Simulation summary

zinc-blende GaAs (F-43m), Te on As's site next to a vacancy of Ga, charge -2, atom: As with 3 Ga at 2.42 Å, 2.2 Å from the defect | HSE06 ΔSCF on r2SCAN geometries (remark: such values missed their lab check; one k-point can split like atoms by about 0.3 eV) | As 3d core-level shift (CLS) referenced to the ideal bulk crystal -1.16 eV
cubic BAs, interstitial H paired with a C substitutional on As (H(i)–C(As)), charge 0, atom: As with 4 B at 2.04 to 2.08 Å, 2.7 Å from the defect | HSE06 ΔSCF on r2SCAN geometries (remark: such values missed their lab check; one k-point can split like atoms by about 0.3 eV) | As 3d core-level shift (CLS) referenced to the ideal bulk crystal 0.16 eV
AlAs, interstitial H paired with a Si substitutional on Al (H(i)–Si(Al)), charge 0, atom: As with 1 Si at 2.39 Å and 3 Al at 2.47 Å, 2.4 Å from the defect | PBEsol ΔSCF on r2SCAN geometries (remark: such values missed their lab check; one k-point can split like atoms by about 0.3 eV) | As 3d core-level shift (CLS) referenced to the ideal bulk crystal 0.21 eV
Al2O3 film on the As-terminated GaAs(001) substrate, As atom (bonded to 2 Ga at 2.43 to 2.48 Å and 1 Al at 2.65 Å; 0.0 Å from the defect's centre; 0.5 Å into the GaAs from the interface) at an As dangling bond (backed by two Ga) (charge -1; 0.5 Å into the GaAs from the interface) in a stack | r2SCAN ΔSCF on HSE06 geometries (remark: atoms' shifts narrowly missed their lab check; one small model of the interface) | As 3d binding energy shift with respect to the same atom without the defect -1.20 eV